* tetragonal As1 Zr2 (space group P4/nmm): PBEsol formation energy -0.95 eV per atom
* Bi2Sn2O7 (space group C2/m): PBEsol formation energy -1.37 eV per atom
* monoclinic Ag1 B1 O2 (space group C2/c): MACE-MPA-0+D3(BJ) (machine-learned potential) formation energy -1.60 eV per atom
* monoclinic Na1 S2 Tl1 Zn1 (space group C2/m): PBEsol formation energy -0.72 eV per atom
* trigonal As2 La1 Ni2 (space group P3̄m1): HSE06 formation energy -0.79 eV per atom
* SrRuO4F (space group C2/m): SevenNet-l3i5 (machine-learned potential) formation energy -1.71 eV per atom
* WSSe (space group C2/m): LDA (remark: doubtful: it includes the strain energy of another functional's geometry) formation energy -0.54 eV per atom
* hexagonal Nb2 Se3 Te1 (space group P6̄m2): HSE06+D3(BJ) formation energy -0.84 eV per atom
* orthorhombic Mg2 S2 Te3 Zn3 (space group Imm2): PBEsol formation energy -0.69 eV per atom
* rhombohedral O12 Sb6 W1 (space group R3̄): r2SCAN+D3(BJ) formation energy -1.59 eV per atom
* tetragonal Nb2 Si1 (space group I4/mcm): r2SCAN-L formation energy -0.56 eV per atom
* tetragonal Al3 Fe4 Ga1 Ge4 (space group I4mm): LAK (remark: doubtful: it includes the strain energy of another functional's geometry) formation energy 0.18 eV per atom
* tetragonal Al1 Hf1 N1 Sc2 (space group P4/mmm): HSE06 (remark: doubtful: it includes the strain energy of another functional's geometry) formation energy -1.05 eV per atom
* cubic Hf1 Ir1 Mo1 Zr1 (space group F4̄3m): RPA@r2SCAN formation energy -0.57 eV per atom
* trigonal Ge2 Si5 Sn1 (space group P3m1): PBEsol formation energy 0.08 eV per atom
* CaBi2O4 (space group C2/m): r2SCAN formation energy -1.85 eV per atom
* rhombohedral Cd3 S1 Te3 Zn1 (space group R3m): r2SCAN+D3(BJ) formation energy -0.57 eV per atom
* trigonal Br6 Ca1 La1 Na1 (space group P3): RPA@r2SCAN formation energy -2.26 eV per atom
* cubic F6 Sn1 Ta1 (space group Fm3̄m): r2SCAN+rVV10 formation energy -2.80 eV per atom
* Mg2Zn3Se3S2 (space group Cm): r2SCAN formation energy -1.14 eV per atom
* K2CdSiSe4 (space group I-42m): rSCAN (remark: doubtful: it includes the strain energy of another functional's geometry) formation energy -0.87 eV per atom
* tetragonal As2 Ca1 Co1 Ru1 (space group I4̄m2): PBEsol formation energy -0.62 eV per atom
* BaIrGeO6 (space group P312): HSE06 (remark: not the ground state) formation energy -1.53 eV per atom
* tetragonal Ge1 Ir1 La1 (space group I4₁md): SCAN+rVV10 (remark: doubtful: it includes the strain energy of another functional's geometry) formation energy -1.00 eV per atom
* hexagonal Ge1 Li1 Sb1 (space group P6₃mc): HSE06 formation energy -0.19 eV per atom
* monoclinic Al2 O7 Si2 (space group C2/m): LDA (remark: doubtful: it includes the strain energy of another functional's geometry) formation energy -3.25 eV per atom [expt.: Al2 O7 Si2 (metakaolinite): formation enthalpy -3341 kJ/mol, or -3.1481 eV/atom (298 K)]
* tetragonal Au1 Cu2 Se4 V1 (space group P4̄2m): mBEEF formation energy -0.45 eV per atom
* Ni3ZnAl2 (space group P4/mmm): PBEsol formation energy -0.54 eV per atom
* monoclinic Ag1 In1 Mg1 Te3 (space group Cm): SCAN (remark: doubtful: it includes the strain energy of another functional's geometry) formation energy -0.52 eV per atom
* orthorhombic Cd1 Hg3 Mg2 Sc6 (space group Cmmm): PBEsol formation energy -0.35 eV per atom
* tetragonal Ga2 In1 P1 Sb2 (space group I4̄m2): r2SCAN+D3(BJ) (remark: doubtful: it includes the strain energy of another functional's geometry) formation energy -0.21 eV per atom
* rhombohedral Al1 Ga1 Sb2 (space group R3m): LDA formation energy -0.15 eV per atom